Simulation summary

formula  system  theory  remark  result
gas-phase reaction Al(N(CH3)2)2(hfac) → AlH(N(CH3)2)(hfac) + CH3NCH2  hfac: hexafluoroacetylacetonate  optB88-vdW//PBE0-D3(BJ)  the same calculation in ωB97M-V missed its lab check on main-group barriers  transition-state enthalpy relative to reactants at 298 K, one step 203.9 kJ/mol
gas-phase reaction V(NEtMe)4 → VH(NEtMe)3 + MeN=CHMe  -  ωB97M-V//PBE0-D3(BJ)  not checked against measurements  H_TS − H_reactants at 298 K, single step 192.8 kJ/mol; G_TS − G_reactants at 298 K and 1 bar, single step 199 kJ/mol; G_TS − G_reactants at 500 K and 1 bar, single step 201 kJ/mol; G_TS − G_reactants at 700 K and 1 bar, single step 203 kJ/mol
the gas-phase reaction SnH3(OMe) → SnH4 + HCHO  -  r2SCAN-D4//PBE0-D3(BJ)  not checked against measurements  H_TS − H_reactants at 298 K, single step 212.3 kJ/mol
gas-phase reaction BMe3 + NH3 → BMe2(NH2) + CH4  -  CCSD(T)//PBE0-D3(BJ)  not checked against measurements; the barrier from the reactants' complex may be much higher  one-step enthalpic barrier at 298 K, measured from the isolated reactants 97.0 kJ/mol
gas-phase reaction Ge(dmap)2 + H2O → Ge(OH)(dmap) + Hdmap  dmap: 1-dimethylamino-2-propoxo  ωB97M(2)//PBE0-D3(BJ)  not checked against measurements; the barrier from the reactants' complex may be much higher  one-step enthalpic barrier at 298 K, measured from the isolated reactants 61.2 kJ/mol
gas-phase reaction Rh(C5Me5)(chd) + H2 → RhH(chd) + C5Me5H  chd: 1,3-cyclohexadiene  ωB97M-V//PBE0-D3(BJ)  not checked against measurements; the saddle lies below the separated products; oxidative addition wasn't searched  one-step enthalpic barrier at 298 K, measured from the isolated reactants 188.2 kJ/mol; single-step Gibbs energy of the transition state relative to separated reactants at 298 K and 1 bar 223 kJ/mol; single-step Gibbs energy of the transition state relative to separated reactants at 500 K and 1 bar 249 kJ/mol; single-step Gibbs energy of the transition state relative to separated reactants at 700 K and 1 bar 275 kJ/mol
addition MoOCl3(g) + NH3(g) → Mo(NH2)(OH)Cl3(g)  -  r2SCAN-D4//ωB97X-D3(BJ)  not checked against measurements  activation enthalpy at 298 K relative to the separated reactants on the doublet surface 83.3 kJ/mol
gas-phase protolysis Rh(C2H4)2Cp + CH3OH → Rh(C2H4)2(CH3O) + CpH  -  PBE0-D3(BJ)//ωB97X-D3(BJ)  the same calculation in ωB97M-V missed its lab check on activation energies; the saddle lies below the separated products  ΔH‡ (298 K, singlet path, vs. separated reactants) 118.4 kJ/mol
the gas-phase ligand exchange WOF4 + Si2H6 → WH(O)F3 + SiH3SiH2F  -  PW6B95-D3(BJ)//ωB97X-D3(BJ) (ωB97X-V for some structures)  not checked against measurements  ΔH‡ (298 K, singlet path, vs. separated reactants) 73.2 kJ/mol
gas-phase abstraction Cu(iPr-amd) + CH3 → Cu(CH3CH(CH3)NC(CH2)NCH(CH3)CH3) + CH4  iPr-amd: N,N'-diisopropylacetamidinate  r2SCAN-D4//ωB97X-D3(BJ)  the same calculation in ωB97M-V missed its lab check on activation energies  activation enthalpy at 298 K relative to the separated reactants on the doublet surface 23.8 kJ/mol
protolytic elimination of HF from BF3 + HCl to form BClF2 in the gas phase  -  PBE0-D3(BJ)//ωB97X-D3(BJ)  the same calculation in ωB97M-V missed its lab check on activation energies  ΔH‡ (298 K, singlet path, vs. separated reactants) 99.5 kJ/mol
gas-phase silylation Al(CH3CH(CH3)O)(CH3)2 + Si2H6 → Al(SiH3)(CH3)2 + SiH3OCH(CH3)2  -  ωB97M-V//ωB97X-D3(BJ)  not checked against measurements; the saddle lies below the separated products  ΔH‡ (298 K, singlet path, vs. separated reactants) 39.8 kJ/mol
gas-phase reaction Nb(CH3O)5 → Nb(CH3O)3(HCHO) + CH3OH  -  PBE0-D3(BJ)  the same calculation in ωB97M-V missed its lab check on main-group barriers  transition-state enthalpy relative to reactants at 298 K, one step 165.4 kJ/mol; activation entropy at 298 K and 1 bar (one step) -23 J/(mol K)
gas-phase reaction SiH3Cl + H2O → SiH2Cl(OH) + H2  -  ωB97M-V//PBE0-D3(BJ)  not checked against measurements; the barrier from the reactants' complex may be much higher  one-step enthalpic barrier at 298 K, measured from the isolated reactants 127.3 kJ/mol; single-step Gibbs energy of the transition state relative to separated reactants at 298 K and 1 bar 168 kJ/mol; single-step Gibbs energy of the transition state relative to separated reactants at 500 K and 1 bar 196 kJ/mol; single-step Gibbs energy of the transition state relative to separated reactants at 700 K and 1 bar 224 kJ/mol
gas-phase abstraction Co(tmeda)Cl2 + SiH3 → Co(tmeda)Cl + SiH3Cl  tmeda: tetramethylethylenediamine  PBE0-D3(BJ)//ωB97X-D3(BJ)  the same calculation in ωB97M-V missed its lab check on activation energies; the saddle lies below the separated products  activation enthalpy ΔH‡ at 298 K for the triplet pathway from isolated reactants -62.5 kJ/mol
gas-phase reaction Mo(O)HBr3 → MoOBr2 + HBr  -  ωB97M(2)//ωB97M-V  not checked against measurements; the program warned about an electronic state; the products need a change of spin  H_TS − H_reactants at 298 K, single step 79.6 kJ/mol
gas-phase reaction HfCl4 + cyclo[NHSiH2NHSiH2] → Hf(NHSiH2NHSiH2Cl)Cl3  second reactant: a molecular model of a silazane ring of two Si; surface modeled: silicon nitride  CCSD(T)//ωB97X-D3(BJ)  not checked against measurements; a structure keeps a stray imaginary mode; its basis overbinds saddles with such heavy atoms, so the barrier is probably too low  ΔH‡ (298 K, singlet path, vs. separated reactants) -21.8 kJ/mol
gas-phase CH3CH2I activation by Ru(CO)4 through oxidative addition to yield Ru(C2H5)I(CO)4  -  r2SCAN-D4//ωB97X-D3(BJ)  the same calculation in ωB97M-V missed its lab check on activation energies; backside and radical paths weren't searched  ΔH‡ (298 K, singlet path, vs. separated reactants) 39.6 kJ/mol
the gas-phase reaction Si(NMe2)3(O2CH) → SiH(NMe2)3 + CO2  -  ωB97M(2)//PBE0-D3(BJ)  not checked against measurements  H_TS − H_reactants at 298 K, single step 225.2 kJ/mol
the gas-phase reaction Zr(OMe)4 + H2O → Zr(OH)(OMe)3 + MeOH  -  CCSD(T)//PBE0-D3(BJ)  not checked against measurements; the saddle lies below the separated products; the reactants first form a complex; the barrier from the reactants' complex may be much higher  one-step enthalpic barrier at 298 K, measured from the isolated reactants -6.2 kJ/mol
gas-phase reaction PbEt2 → PbHEt + C2H4  -  CCSD(T)//PBE0-D3(BJ)  not checked against measurements; the saddle lies below the separated products  H_TS − H_reactants at 298 K, single step 96.6 kJ/mol
the gas-phase protolysis CoCp(CO)2 + N2H4 → Co(NH2NH)(CO)2 + CpH  -  r2SCAN-D4//ωB97X-D3(BJ)  the same calculation in ωB97M-V missed its lab check on activation energies  ΔH‡ (298 K, singlet path, vs. separated reactants) 128.3 kJ/mol
the gas-phase reaction Mo(N(CH3)2)4 → Mo(CH3NCH2)(N(CH3)2)2 + HN(CH3)2  -  ωB97M(2)//PBE0-D3(BJ)  the same calculation in ωB97M-V missed its lab check on main-group barriers; the products need a change of spin  transition-state enthalpy relative to reactants at 298 K, one step 170.8 kJ/mol
gas-phase reaction TaF4(NMe2) → TaHF4 + MeN=CH2  -  ωB97M-V//PBE0-D3(BJ)  not checked against measurements; the saddle lies below the separated products  H_TS − H_reactants at 298 K, single step 184.2 kJ/mol; G_TS − G_reactants at 298 K and 1 bar, single step 186 kJ/mol; G_TS − G_reactants at 500 K and 1 bar, single step 187 kJ/mol; G_TS − G_reactants at 700 K and 1 bar, single step 188 kJ/mol